Calculated properties

An F atom (in CHF; bonded to C) of reacted CHF3 (split into CHF (on N) and 2 × F (on Si)) on bare β-Si3N4(0001) (coverage 0.67 per nm²) was studied in r²SCAN+rVV10 (remark: the surface is metastable, as it has a lower form; other products may be lower), where its bond length F-C equals 1.31 Å and its height above the adsorbate-free surface's top heavy atom equals 1.9 Å.